DFT results

Formula, Symmetry, Theory, Result
La3(TeO6)(BO3), "P63, No. 173", r2SCAN, electron effective mass 1.50 electron masses
IrPtP, F-43m, r2SCAN, theoretical band gap 0.00 eV